First-principles data

r2SCAN+U run on monoclinic lithium manganese oxide Li6Mn2O7 (C2/c, #15) finished: volume = 8 Å³ per atom